With DFT-HSE06, we obtain for ZnIn2S4 (zinc thioindate) in I-4 a net magnetization of 0.00 Bohr magnetons per atom.
Calculations on BaGeAs8O12F6 in P2/m with DFT-HSE06 yield a net magnetization of 0.00 Bohr magnetons per atom.
With DFT-PBEsol, we obtain for intermetallic Ni2ZnIn in Fm-3m a net magnetization of 0.00 Bohr magnetons per atom.
With r2SCAN+rVV10, we obtain for the rubidium rhodium telluride RbRhTe2 in P-3m1 a net magnetization of 0.00 Bohr magnetons per atom.
With DFT-r2SCAN, we obtain for AgAsTeO6 in P-31c a net magnetization of 0.00 Bohr magnetons per atom.
Calculations on the sodium boride NaB12 in I-42m with DFT-r2SCAN yield a net magnetization of 0.00 Bohr magnetons per atom.
Calculations on the barium tin oxide Ba3SnO in P63/mmc with HSEsol yield a net magnetization of 0.00 Bohr magnetons per atom.
Calculations on TlCoPO4 in P21 with r2SCAN+U (remark: the magnetic order is undecided) yield a net magnetization of 0.00 Bohr magnetons per atom.
With r2SCAN+rVV10, we obtain for Ti2SeS3 in P-3m1 a net magnetization of 0.00 Bohr magnetons per atom.
With DFT-PBEsol, we obtain for LiY2NCl2 in P63/mmc a net magnetization of 0.00 Bohr magnetons per atom.
Calculations on the nickel zirconium oxide Ni6ZrO8 in Fm-3m with DFT-r2SCAN yield a net magnetization of 0.00 Bohr magnetons per atom.
Calculations on the strontium lanthanum telluride SrLa3Te4 in Pm-3m with r2SCAN+rVV10 yield a net magnetization of 0.00 Bohr magnetons per atom.
With r2SCAN+U+rVV10, we obtain for Pb2CdMn2Se3Br4 in C2/m a net magnetization of 0.00 Bohr magnetons per atom.
With DFT-r2SCAN, we obtain for LiThSbO in P4/nmm a net magnetization of 0.00 Bohr magnetons per atom.
Calculations on the magnesium cadmium zinc nitride Mg4CdZnN4 in P4/mmm with DFT-r2SCAN yield a net magnetization of 0.00 Bohr magnetons per atom.
Calculations on WO2 (tungsten(IV) oxide) in P42/mnm with r2SCAN+U yield a net magnetization of 0.67 Bohr magnetons per atom.
With DFT-r2SCAN, we obtain for the niobium indium silicide Nb6InSi in Pmna a net magnetization of 0.00 Bohr magnetons per atom.
With DFT-r2SCAN, we obtain for Y4ZrRuRhN in C2 a net magnetization of 0.00 Bohr magnetons per atom.
Calculations on Pb4Bi2Te in R-3m with DFT-r2SCAN yield a net magnetization of 0.00 Bohr magnetons per atom.
Calculations on 1T-palladium disulfide with optB86b-vdW yield a net magnetization of 0.00 Bohr magnetons per atom.
With DFT-r2SCAN, we obtain for TlCo2Te2 in Cmmm a net magnetization of 0.00 Bohr magnetons per atom.
Calculations on Au2In3 in P-3m1 with DFT-r2SCAN yield a net magnetization of 0.00 Bohr magnetons per atom.
Calculations on Mg2NiCuGeP in Pmm2 with DFT-PBEsol yield a net magnetization of 0.00 Bohr magnetons per atom.
Calculations on Hg2GaTe3I in Cm with r2SCAN+rVV10 yield a net magnetization of 0.00 Bohr magnetons per atom.